With harmonic transition-state theory on optB88-vdW//rev-vdW-DF2, we obtain for the reaction MoO2Br* → MoO2* + Br* on Si-terminated tetragonal MoSi2(112) (remark: the same calculation in rev-vdW-DF2 missed its lab check on barriers; the surface itself rearranges) a log10 of the forward rate constant in s⁻¹ (200 °C) of 10.3, a log10 of the forward rate constant in s⁻¹ (300 °C) of 10.6 and a log10 of the forward rate constant in s⁻¹ (400 °C) of 10.9.
Calculations on a sulfur dopant on an oxygen site (S_O) in ZnInGaO4 (IGZO) (space group R3m, No. 160) (orientational average, 1×10²⁰ cm⁻³ neutral defects on Ga1Zn3-coordinated oxygen sites of the ordered structure) with HSE06 (partly with r2SCAN force constants) + T-matrix and Boltzmann transport (remark: the same calculation in r2SCAN missed its lab check; the real, disordered material conducts heat much less well; probably a little high, from the phonon mesh) yield a reduction of the lattice thermal conductivity at 300 K of 13 % and an added thermal resistivity at 300 K of 6.0 m K/kW.
With r2SCAN-D4/SMD//B3LYP-D4, we obtain for silicon–carbon bond scission by the OH⁻ ion in water for SiC or SiCO modeled as the cluster Si(OH)3-CH2Si(OH)3 (1 M etchant, 3 more waters treated explicitly, associative channel) (remark: this method missed its lab check; the change with temperature is unreliable) a log10 of the Eyring rate per bond in s⁻¹ (80 °C, 1 mol/L of etchant) of -2.6.
With r2SCAN+rVV10, we obtain for H2S on the Ge(100)-(2×1):Cl surface, one Cl on every dimer atom (adsorbed without dissociation, 0.78/nm²) (remark: not checked against measurements) an adsorption energy (negative if bound) of -0.18 eV.
With transition-state theory on HSE06-D3(BJ)//r2SCAN+rVV10, we obtain for the reaction O-H* + HfCp(NMe2)3 → O-Hf(C5H5)(NMe2)2* + HNMe2 (HfCp(NMe2)3 = (cyclopentadienyl)tris(dimethylamido)hafnium) at a full inhibitor layer of acetic acid (bound by AcOH + OH* → C2H3O2* + H2O; 3.4 per nm²), less one molecule per cell, on amorphous SiO2 with 4.1 OH per nm² (1.45 nm² cell, gas at 10 Pa) (remark: not checked against measurements; from a constrained structure, not a true saddle; one patch of a glass that a learned potential made; the slab has a lower form; with estimated vibrations) a Arrhenius activation energy of the reaction from the adsorbed state (250 °C) of 0.73 eV, a log10 of the rate constant of the reaction from the adsorbed state in s⁻¹ (250 °C) of 3.2, a log10 of the reverse rate constant in s⁻¹ (250 °C) of 1.4 and a log10 of the reaction probability per collision (250 °C) of -7.7.
Calculations on Sn substituting for Mo in free-standing monolayer 2H-MoS2 with r2SCAN+rVV10 (remark: a lower bound, as the guest's own compounds aren't counted; not checked against measurements) yield a formation energy when neutral (Mo-rich, with Sn from α-Sn) of 5.26 eV and a formation energy when neutral (S-rich, with Sn from α-Sn) of 2.49 eV.
With PBEsol ΔSCF on HSE06 geometries, we obtain for a Si atom (bonded to 4 O at 1.56 to 1.62 Å; 1.6 Å into the amorphous SiO2 from the Si/SiO2 interface at the channel's lower face) in a stack of Al2O3/SiO2 bilayer on (001) silicon (remark: atoms' shifts narrowly missed their lab check; one small model of the interface; the frozen core made Si's shifts 12% too large in test molecules; includes this model's interface dipole) a core-level Si 2p binding-energy shift (relative to the mean line inside the Si) of 2.73 eV, an initial-state part of the Si 2p shift (relative to the mean line inside the Si) of 0.76 eV and a final-state (screening) part of the Si 2p shift (relative to the mean line inside the Si) of 1.97 eV.
With r2SCAN-D4//ωB97X-D3(BJ), we obtain for the gas-phase dissociative ionization e⁻ + Fe(CO)3(SMe2) → Fe(CO)3 + Me2S⁺ + 2 e⁻ (remark: not checked against measurements; a ground state's spin is unsure) a thermochemical threshold energy at 0 K of 9.78 eV.
With r2SCAN+rVV10, we obtain for Ir_3 adsorbed on pristine β-Si3N4(0001) (unreacted on the surface) (remark: this method missed its lab check; the surface is metastable, as it has a lower form) an energy of the heaped or upright form less the flat-lying form of 2.14 eV.
With HSE06, we obtain for an aluminum interstitial (Al_i) in cubic diindium trioxide (in the most stable geometry along its diffusion pathway) (remark: not checked against measurements) a lowest principal value of the elastic dipole (positive if it expands the crystal) (charge +3, Fermi level at the valence band top) of 19.9 eV, a middle principal value of the elastic dipole (positive if it expands the crystal) (charge +3, Fermi level at the valence band top) of 21.5 eV and a highest principal value of the elastic dipole (positive if it expands the crystal) (charge +3, Fermi level at the valence band top) of 25.0 eV.
With r2SCAN-D4//ωB97X-D3(BJ), we obtain for the gas-phase dissociative electron attachment e⁻ + BCl(OMe) → BCl⁻ + OCH3 (remark: not checked against measurements) a thermochemical threshold energy at 0 K of 4.12 eV.
Calculations on an extra Ca atom in amorphous Ta2O5 (charge +2, mean over cells) with r2SCAN (remark: a learned potential made the glass) yield a Bader charge of Ca (at the transition state of migration) of 1.58 e, a net spin moment (at the transition state of migration) of 0 μB, a distance from Ca to its nearest atom (at the transition state of migration) of 2.15 Å and a strain energy of the glass (at the transition state of migration) of 2.31 eV.